Formula, Space group, Functional, Result
CoTaBaO6, P312, PBEsol, volume 14.3 Å³/atom
In8Se3, R-3m, TM, density of states within about 0.4 eV of the Fermi level 0.413 states/eV per atom